MgCdF4 in Cmmm, (100) surface, 3.5 Å film | GGA-PBEsol | surface energy: 0.78 J/m²